Simulation summary

orthorhombic Rh5V3 (#38), neutral vanadium-on-Rh antisite (site 3 of 3), rhodium-rich, 32 atoms/cell; PBEsol; E_f 1.93 eV
Pt5SSe8Te (P3m1), neutral Se vacancy (site 8 of 8), 45-atom cell; r2SCAN+D3(BJ)+SOC; density of states within about 0.4 eV of the Fermi energy 0.236 states/eV per atom
monoclinic CoI3 (#12), point defect H_i^0, iodine-rich, 32 atoms/cell; HSE06 (remark: doubtful: it includes the strain energy of another functional's geometry); E_f 0.80 eV
orthorhombic GaHg2CsTe4 (#23); HSE06; electron effective mass m* 0.25 m0
PtSiS, thin film exposing the (100) face, ≈9-Å-thick layer; PBEsol; cell length a 5.714 Å; b-axis length 5.828 Å; mean nearest-neighbour distance 2.213 Å; height difference Δz between the highest and lowest atoms 7.157 Å
orthorhombic IrCaO3 (#63), point defect Sb_Ir, 1 of 6 replaced; HSE06; density of states within about 0.4 eV of the Fermi energy 0.211 states/eV per atom
monoclinic Si2SSe3 (#8), point defect Sb_Si, 25% Sb doping; HSE06+D3(BJ); calculated widest gap in the density of states around E_F 1.118 eV; calculated occupied-unoccupied gap 0.689 eV; M_tot per cell 1 μB; maximum site-projected spin moment 0.218 μB
tetragonal BeMgSe2 (#122), point defect I_Se, 1 of 16 replaced; r2SCAN; calculated widest gap in the density of states around E_F 2.971 eV; calculated occupied-unoccupied gap 0.000 eV
MnCoSn4, (100) film, about 10 Å thick, with Pb for the outermost Sn; HSE06 (remark: doubtful); work function Φ 3.80 eV
monoclinic AlNaSe2(010) surface (#15), thickness t = 8.8 Å; HSE06; mean nearest-neighbour distance 2.544 Å; vertical distance between the film's topmost and bottommost nuclei 7.138 Å; minimum interatomic distance 2.393 Å
tetragonal IrW (#123); GAM; density of states within about 0.2 eV of the Fermi energy 0.435 states/eV per atom; average band velocity magnitude at E_F 7.715 10⁵ m/s
tetragonal Pd3Pt4Ru(100) surface (#139), thickness t = 5.8 Å; HSE06; work function Φ 5.24 eV
tetragonal AlZr2Sc (#123), point defect N_i^0, supercell size: 32 atoms; r2SCAN; density of states within about 0.4 eV of the Fermi energy 0.891 states/eV per atom
W3Mo3Cr2N8 (P3m1); TASK; density of states within about 0.4 eV of the Fermi energy 0.480 states/eV per atom
Ba3SrZn8Al2Sn6 (Fmm2); HSE06; mean atomic volume 24.6 Å³/atom
tetragonal Sn6Ru4Sc(001) surface (#121), thickness t = 4.9 Å; r2SCAN; work function Φ 4.55 eV
tetragonal Sn2Ir2Ba(100) surface (#129), thickness t = 9.1 Å; r2SCAN; surface energy 0.90 J/m^2
Zn2Rh2Mg, thin film exposing the (100) face, approximately 14 Å thick, indexed in the ordered unit cell, with In on the outermost Zn sites; vdW-DF3-opt1; work function Φ 4.32 eV
tetragonal Sn5Ge7 (#115), point defect Ga_Ge (site 4 of 4), 1 of 14 replaced; vdW-DF3-opt1; density of states within about 0.4 eV of the Fermi energy 0.163 states/eV per atom
monoclinic Mg6S5Se (#12), point defect As_S (site 2 of 3), 1 of 20 replaced; PBEsol (remark: doubtful: the moment doesn't fit the electron count, so bands are partly filled on this k-mesh); calculated widest gap in the density of states around E_F 1.727 eV; calculated occupied-unoccupied gap 0.000 eV
InAl2P2Sb (P3m1), (11-20) surface, 8.1 Å film; r2SCAN+SOC; VBM depth below vacuum 5.09 eV
V3W3Cr2, (010) film, about 8 Å thick ({110} on the underlying tetragonal axes), with Mo for the outermost V; HSE12s; density of states within about 0.2 eV of the Fermi energy 0.608 states/eV per atom
tetragonal AgRbC2(110) surface (#123), thickness t = 18.9 Å; HSE06; VBM depth below vacuum 5.68 eV
tetragonal Al2Cu3Au(001) surface (#141), thickness t = 5.7 Å; BLYP (remark: doubtful: it includes the strain energy of another functional's geometry); surface energy 1.14 J/m^2
BaPtAs2O8 (C2/m), Sn substituting for As, 1 in 6; PBEsol (remark: doubtful); M_tot per cell 0.110 μB; maximum site-projected spin moment 0.033 μB
orthorhombic Co2Te2ClBr (#25), nanosheet, thickness 1 layer; LDA; total magnetic moment per atom 0.00 μ_B/atom
monoclinic Ta2Zn3O8 (#15), point defect Au_Zn (site 2 of 2), 1 of 6 replaced; r2SCAN; M_tot per cell 1 μB; maximum site-projected spin moment 0.446 μB
orthorhombic TiIn2O5 (#63); GW (G₀W₀@r2SCAN); calculated widest gap in the density of states around E_F 3.959 eV; calculated occupied-unoccupied gap 3.959 eV
hexagonal Al3TiHf2(10-10) surface (#194), thickness t = 9.2 Å; r2SCAN; work function Φ 3.98 eV
hexagonal Al2Pt3Mg3 (#193), point defect V_Al^0, supercell size: 32 atoms; r2SCAN; average displacement of first-nearest-neighbor atoms away from the defect site 0.006 Å; maximum atomic displacement in the host lattice 0.191 Å
rhombohedral SnCu2Cl6 (#146), point defect O_Cl (site 2 of 2), 1 of 24 replaced; rVV10; substitution energy 0.66 eV
Ti3Zr2C2N3 (C2/m); r2SCAN; mean atomic volume 10.9 Å³/atom